DFT results

NiAl in #221, magnesium diffusion by exchange with a vacancy, substitutional on the Ni site, paired with V_Ni
functional: r²SCAN
magnetic moment of Mg at the transition state: 0.0 μB
saddle-point relaxation volume: 12.4 Å^3
minimum Mg-Al distance at the transition state: 2.59 angstrom
minimum Mg-Ni distance at the transition state: 2.80 angstrom

RuAl in #221, Al-site Mg at the (110) generalized stacking fault, at the energy maximum along the [001] slip path,
functional: r²SCAN
remark: this method probably overstates the magnetism
μ(Mg) at the nearest site to the fault plane: 0.00 μB
magnetic moment of Mg far from the fault: 0.00 μB